First-principles data

orthorhombic titanium orthosilicate (Cmmm, no. 65) | SCAN | vt (polycrystal) 5.942 km s⁻¹ | elastic-constant Debye temperature TD 942.9 K